DFT results

## Pu2RuAg (space group P4/mmm)
r²SCAN results
modulus of the Pu atomic spin moment with SO coupling: 4.75 Bohr magnetons
modulus of the Ru atomic spin moment with SO coupling: 0.60 Bohr magnetons
spin contribution to the total magnetic moment with SOC: 10.35 μB per formula unit